DFT results

formula, symmetry, theory, mean atomic volume [Å³ per atom]
nickel scandium fluoride NiScF7, "P21, No. 4", r2SCAN, 11.5
ScMgCF, "P63mc, No. 186", r2SCAN, 13.7